DFT results

compound & case & functional & remark & result \\
\hline
bare Ru(0001) slab & reaction Hf(OtBu)4 → C16H35HfO4* + H* (by C-H scission; Hf(OtBu)4 = tetrakis(tert-butoxo)hafnium) at a full inhibitor layer of pyridine (bound by pyridine → pyridine*; 2.5 per nm²), less one molecule per cell,, 1.57 nm² supercell, gas pressure 10 Pa & transition-state theory on optB88-vdW//r²SCAN+rVV10 & not checked against measurements; assumes that the H is carried off; with estimated vibrations & log10(r_net / s⁻¹) per site at 150 °C, competing reactions neglected 0.2; log10(r_net / s⁻¹) per site at 250 °C, competing reactions neglected -0.9; log10(r_net / s⁻¹) per site at 350 °C, competing reactions neglected -1.6 \\
Cu2O(100) with 5.6 bridging OH/nm² (model of native copper oxide) & reaction O-H* + MoF6 → O-MoF5* + HF, 1.43 nm² supercell, gas pressure 10 Pa & transition-state theory on rev-vdW-DF2//r²SCAN+rVV10 & this method missed its lab check on sticking probabilities; a spin crossing wasn't calculated; a structure isn't fully relaxed; an electron probably moves on adsorption; the adsorbed molecule is an ion & log10(r_net / s⁻¹) per site at 150 °C, competing reactions neglected 4.1; log10(r_net / s⁻¹) per site at 250 °C, competing reactions neglected 4.2; log10(r_net / s⁻¹) per site at 350 °C, competing reactions neglected 4.0; log10(r_net / s⁻¹) per site at 450 °C, competing reactions neglected 3.8 \\
amorphous SiO2 with 4.1 OH per nm² & reaction O-[C3H9Si]* + HfCp2Me2 → O-Hf(C5H5)2Me* + [C3H9Si]Me (HfCp2Me2 = bis(cyclopentadienyl)dimethylhafnium) at a full inhibitor layer of (dimethylamino)trimethylsilane (bound by SiMe3(NMe2) + H* → SiC3H9* + C2H7N; 2.8 per nm²), less one molecule per cell,, 1.45 nm² cell, gas at 10 Pa & transition-state theory on ωB97M-V//r²SCAN+rVV10 & not checked against measurements; an unconfirmed saddle; one patch of a glass that a learned potential made; the separated products may be too high; the slab has a lower form; with estimated vibrations & log10(r_net / s⁻¹) per site at 150 °C, competing reactions neglected -18.4; log10(r_net / s⁻¹) per site at 250 °C, competing reactions neglected -15.4; log10(r_net / s⁻¹) per site at 350 °C, competing reactions neglected -13.3 \\
amorphous WO3 with 4.1 OH/nm² (model of the native oxide on W) & reaction HfI4 → HfI3* + I*, 1.46 nm² supercell, gas pressure 10 Pa & transition-state theory on rev-vdW-DF2//r²SCAN+rVV10 & this method missed its lab check on sticking probabilities; from a constrained structure, not a true saddle; one patch of a glass that a learned potential made; the product can fall back, so it assumes a further step that takes 1 s; with estimated vibrations & log10(r_net / s⁻¹) per site at 150 °C, competing reactions neglected -2.1; log10(r_net / s⁻¹) per site at 250 °C, competing reactions neglected -4.5; log10(r_net / s⁻¹) per site at 350 °C, competing reactions neglected -6.1; log10(r_net / s⁻¹) per site at 450 °C, competing reactions neglected -7.3 \\
bare W(110) slab & reaction [S]* + Hf(NEtMe)4 → NEtMe* + [S]Hf(NEtMe)3* (Hf(NEtMe)4 = tetrakis(ethylmethylamido)hafnium) at a full inhibitor layer of butanethiol (bound by BuSH → C4H9* + S* + ½ H2; 2.7 per nm²), 1.48 nm² supercell, gas pressure 10 Pa & transition-state theory on r²SCAN+rVV10 & not checked against measurements; an unconfirmed saddle; the product can fall back, so it assumes a further step that takes 1 s; with estimated vibrations & log10(r_net / s⁻¹) per site at 150 °C, competing reactions neglected -14.5; log10(r_net / s⁻¹) per site at 250 °C, competing reactions neglected -15.0; log10(r_net / s⁻¹) per site at 350 °C, competing reactions neglected -15.9 \\
bare TiN(100) slab & reaction [C4H9O3P]H* + Hf(NMe2)4 → [C4H9O3P]Hf(NMe2)3* + HNMe2 (Hf(NMe2)4 = tetrakis(dimethylamido)hafnium) at a full inhibitor layer of butylphosphonic acid (bound by BuPO3H2 → PC4H10O3* + ½ H2; 5.6 per nm²), 1.78 nm² supercell, gas pressure 10 Pa & transition-state theory on r²SCAN+rVV10 & not checked against measurements; from a constrained structure, not a true saddle; its electronic state is in doubt; the final products' energy is unknown; with estimated vibrations & log10(r_net / s⁻¹) per site at 150 °C, competing reactions neglected -77.6; log10(r_net / s⁻¹) per site at 250 °C, competing reactions neglected -64.2; log10(r_net / s⁻¹) per site at 350 °C, competing reactions neglected -55.0 \\
β-Si3N4(0001) slab with coverages of 6.0 nm⁻² for Si-H and 6.0 nm⁻² for NH & reaction N-H* + SiMe3(NMe2) → N-SiMe3* + HNMe2 (SiMe3(NMe2) = (dimethylamino)trimethylsilane), 1.50 nm² supercell, gas pressure 10 Pa & transition-state theory on optB88-vdW//r²SCAN+rVV10 & r2SCAN+rVV10 missed its lab check on sticking probabilities & log10(r_net / s⁻¹) per site at 150 °C, competing reactions neglected -23.5; log10(r_net / s⁻¹) per site at 250 °C, competing reactions neglected -19.9; log10(r_net / s⁻¹) per site at 350 °C, competing reactions neglected -17.5; log10(r_net / s⁻¹) per site at 450 °C, competing reactions neglected -15.7 \\
bare Mo(110) slab & reaction C2H5O* + H2O → EtOH + OH* at a full inhibitor layer of ethanol (bound by EtOH → C2H5O* + ½ H2; 5.9 per nm²), 1.54 nm² supercell, gas pressure 10 Pa & transition-state theory on rev-vdW-DF2//r²SCAN+rVV10 & r2SCAN+rVV10 missed its lab check on layers' densities and losses; a barrierless path may exist; includes a rearrangement of the surface; the loss may only thin the layer; the reference surface relaxed to a lower form & log10(r_net / s⁻¹) per site at 150 °C, competing reactions neglected 3.0; log10(r_net / s⁻¹) per site at 250 °C, competing reactions neglected 3.5; log10(r_net / s⁻¹) per site at 350 °C, competing reactions neglected 3.7; log10(r_net / s⁻¹) per site at 450 °C, competing reactions neglected 3.6 \\
wz-CoO(0001) with 5.7 bridging OH nm⁻², as a model of the native oxide on cobalt & reaction MoF6 → MoF5* + F*, 1.40 nm² supercell, gas pressure 10 Pa & transition-state theory on r²SCAN+rVV10 & this method missed its lab check on sticking probabilities; a higher saddle may lie on the way; a lower path may exist; a structure isn't fully relaxed; includes a rearrangement of the surface; other bonds change too; the saddle may be that of another motion & log10(r_net / s⁻¹) per site at 150 °C, competing reactions neglected 4.2; log10(r_net / s⁻¹) per site at 250 °C, competing reactions neglected 4.2; log10(r_net / s⁻¹) per site at 350 °C, competing reactions neglected 4.0; log10(r_net / s⁻¹) per site at 450 °C, competing reactions neglected 3.9 \\
amorphous MoO3 with 4.1 OH per nm² (a model of molybdenum's native oxide) & reaction C4H9S* → C4H8 + SH* at a full inhibitor layer of butanethiol (bound by BuSH + OH* → C4H9S* + H2O; 4.1 per nm²), 1.46 nm² cell & transition-state theory on optB88-vdW//r²SCAN+rVV10 & r2SCAN+rVV10 missed its lab check on layers' densities and losses; its electronic state is in doubt; may be too low, as electrons probably enter the slab's coarsely sampled conduction band; one patch of a glass that a learned potential made; the loss may only thin the layer & log10(r_net / s⁻¹) per site at 150 °C, competing reactions neglected -9.5; log10(r_net / s⁻¹) per site at 250 °C, competing reactions neglected -5.1; log10(r_net / s⁻¹) per site at 350 °C, competing reactions neglected -2.1; log10(r_net / s⁻¹) per site at 450 °C, competing reactions neglected 0.1 \\
hydroxylated monoclinic ZrO2(-111), with 4.5 bridging OH per nm² & reaction O-H* + MoCl5 → O-MoCl4* + HCl at a full inhibitor layer of butanethiol (bound by BuSH + OH* → C4H9S* + H2O; 3.0 per nm²), less one molecule per cell,, 1.33 nm² cell, gas at 10 Pa & transition-state theory on optB88-vdW//r²SCAN+rVV10 & not checked against measurements; from a constrained structure, not a true saddle; the true top may be higher; with estimated vibrations & log10(r_net / s⁻¹) per site at 250 °C, competing reactions neglected -2.2; log10(r_net / s⁻¹) per site at 400 °C, competing reactions neglected 1.3; log10(r_net / s⁻¹) per site at 550 °C, competing reactions neglected 3.0 \\
bare Cu(111) slab & reaction RuCp2 → C10H9Ru* + H* (by C-H scission; RuCp2 = bis(cyclopentadienyl)ruthenium) at a full inhibitor layer of butanethiol (bound by BuSH → C4H9S* + ½ H2; 6.1 per nm²), less one molecule per cell,, 1.48 nm² supercell, gas pressure 10 Pa & transition-state theory on r²SCAN+rVV10 & not checked against measurements; assumes that the H is carried off; with estimated vibrations & log10(r_net / s⁻¹) per site at 150 °C, competing reactions neglected -19.7; log10(r_net / s⁻¹) per site at 250 °C, competing reactions neglected -15.9; log10(r_net / s⁻¹) per site at 350 °C, competing reactions neglected -13.3 \\
Si(100)-(2×1), with one H on each dimer atom, carrying the product of Si-H* + MoCl5 → Si-MoCl4* + HCl & reaction MoCl4* + H2 → MoHCl3* + HCl, 1.18 nm² cell, gas at 10 Pa & transition-state theory on HSE06-D3(BJ)//r²SCAN+rVV10 & not checked against measurements & log10(r_net / s⁻¹) per site at 150 °C, competing reactions neglected -6.1; log10(r_net / s⁻¹) per site at 250 °C, competing reactions neglected -4.4; log10(r_net / s⁻¹) per site at 350 °C, competing reactions neglected -3.3; log10(r_net / s⁻¹) per site at 450 °C, competing reactions neglected -2.5 \\
a-Al2O3 (7.2 OH/nm²) & reaction C3H9OSi* + H* → C3H10OSi at a full inhibitor layer of hexamethyldisilazane (bound by SiMe3(NHSiMe3) + H* → SiC3H9* + SiC3H11N; 2.7 per nm²), lateral cell area: 1.11 nm² & transition-state theory on r²SCAN+rVV10 & this method missed its lab check on layers' densities and losses; one patch of a glass that a learned potential made; the slab has a lower form & log10(r_net / s⁻¹) per site at 150 °C, competing reactions neglected 3.3; log10(r_net / s⁻¹) per site at 250 °C, competing reactions neglected 6.2; log10(r_net / s⁻¹) per site at 350 °C, competing reactions neglected 8.2; log10(r_net / s⁻¹) per site at 450 °C, competing reactions neglected 9.6 \\
a-HfO2 (6.7 OH/nm²) & reaction [C3H7O]* + HfCp(NMe2)3 → NMe2* + [C3H7O]Hf(C5H5)(NMe2)2 (HfCp(NMe2)3 = (cyclopentadienyl)tris(dimethylamido)hafnium) at a full inhibitor layer of isopropanol (bound by iPrOH + OH* → C3H7O* + H2O; 5.0 per nm²), 1.19 nm² supercell, gas pressure 10 Pa & transition-state theory on r²SCAN+rVV10 & not checked against measurements; from a constrained structure, not a true saddle; one patch of a glass that a learned potential made; the final products' energy is unknown; with estimated vibrations & log10(r_net / s⁻¹) per site at 150 °C, competing reactions neglected -57.3; log10(r_net / s⁻¹) per site at 250 °C, competing reactions neglected -47.7; log10(r_net / s⁻¹) per site at 350 °C, competing reactions neglected -41.2 \\
a-TiO2 (4.1 OH/nm²) & reaction O-H* + Si(nPr)(OMe)3 → O-Si(nPr)(OMe)2* + MeOH (Si(nPr)(OMe)3 = trimethoxy(propyl)silane), 1.46 nm² supercell, gas pressure 10 Pa & transition-state theory on HSE06-D3(BJ)//r²SCAN+rVV10 & r2SCAN+rVV10 missed its lab check on sticking probabilities; one patch of a glass that a learned potential made; the saddle covers only part of the step; the saddle may be that of another motion; with estimated vibrations & log10(r_net / s⁻¹) per site at 150 °C, competing reactions neglected 3.3; log10(r_net / s⁻¹) per site at 250 °C, competing reactions neglected 2.0; log10(r_net / s⁻¹) per site at 350 °C, competing reactions neglected 0.8; log10(r_net / s⁻¹) per site at 450 °C, competing reactions neglected -0.1 \\